HSE06//r2SCAN+rVV10 gives the removal of one surface atom as PI3(g) on initially unpassivated InP(110) with iodine adsorbed to an areal density of 10.9 atoms/nm² (cell area 1.47 nm²) (remark: not checked against measurements; a rebuilt layer, which a real surface needn't reach; an upper bound) a removal energy of the most easily removed site found, with surface species providing any ligands of 0.66 eV. B3LYP-D4/C-PCM gives the second reaction intermediate of Si-Ge bond breaking in the wet etching of SiGe by aqueous OH⁻ (cluster model Si(GeH₃)(OH)₂-GeH₃) (no further explicit waters, etchant at 1 mol/L, associative path; at this point: with the bond broken and a new group on the center) a length of the Si–Ge bond to the leaving group of 3.862 Å. r2SCAN+rVV10 predicts that AlN(0001) at θ(F) = 0.75 ML with respect to top-layer Al, with 2.0 × 10¹⁴ HF cm⁻² adsorbed (cell area 1.00 nm²) (remark: a rebuilt layer, which a real surface needn't reach; from a provisional projection; the polar slab has an unscreened field) has a pre-modification ⟨ICOHP(N–Al)⟩ over unbroken backbonds of outward-displaced surface N coordinated by 2 added H of -5.59 eV and an avg. intact N-Al back-bond ICOHP (after modification, lifted surface N bonded to 2 added H) of -5.06 eV. G0W0@ωB97X-D3(BJ)//ωB97X-D3(BJ) gives gaseous Te(iPr) (name: isopropyltellurium) (remark: not checked against measurements; a structure keeps a stray imaginary mode) a binding energy of the occupied level numbered 1 from the HOMO, degenerate sets counted once of 7.8 eV, a binding energy of the occupied level numbered 2 from the HOMO, degenerate sets counted once of 8.2 eV, a binding energy of the occupied level numbered 3 from the HOMO, degenerate sets counted once of 9.2 eV, a binding energy of the occupied level numbered 4 from the HOMO, degenerate sets counted once of 10.2 eV, a binding energy of the occupied level numbered 5 from the HOMO, degenerate sets counted once of 10.4 eV and a binding energy of the occupied level numbered 6 from the HOMO, degenerate sets counted once of 12.7 eV. RPBE on rescaled r2SCAN geometries predicts that a single F atom inserted into amorphous Ru₇₀Ta₃₀ (single model, transition state limiting the easiest long-range path, neighbours Ta (2.04 Å), Ta (2.06 Å), Ru (2.24 Å), ZPE not included) (remark: not checked against measurements; the glass itself settled at a site, which makes this unsure; a most stable site has a host atom moved to another place, and a lower one may have been missed; for H in metallic glasses such barriers are mostly above the measured ones; a learned potential made the glass) has a diffusion energy barrier of 1.91 eV. HSE gives F-decorated O vacancy near the interface of amorphous ZrO₂ on amorphous Al₂O₃ (5.2 Å into the a-Al₂O₃ from interface 1) (remark: one site in one model; a nearby site is lower; a lower state of another sort isn't counted; a lower structure may be missing; not checked against measurements) a F binding energy at fixed charge state q = +2 (free-atom reference, positive = bound) of 5.15 eV, a binding energy of F relative to a free F atom (positive if bound), Fermi level at the VBM of amorphous ZrO₂ of 6.05 eV and an E_b(F) at E_F = midgap of a-ZrO₂ (vs. free F atom, E_b > 0 means bound) of 6.95 eV. GGA-PBEsol gives one adsorbed Al atom on a (110)-oriented Mo substrate compressed by 1.5% along both in-plane directions (remark: the same calculation in r2SCAN+rVV10 missed its lab check on metal adatoms) an adatom adsorption energy E_ads (gas-phase atom as zero, negative if bound) of -4.179 eV. r2SCAN on HSE06 geometries predicts that the Fe–Zn complex (Fe_Ga–Zn_Ga) in monoclinic Ga₂O₃ (charge 0, spin 2, on the Ga site with 4 O at a mean 1.84 Å and the Ga site with 6 O at a mean 2.00 Å, about C1 symmetry, nucleus: Ga with 6 O at 1.92 to 2.06 Å, 3.07 Å from the atom with the most spin) (remark: the isotropic part lacks core polarization; in a test radical the isotropic part was over 25% off the all-electron value) has a Fermi contact term for ⁶⁹Ga of 10.9 MHz and a b(⁶⁹Ga) (axial hf term, A∥ = a + 2b) of 1.23 MHz.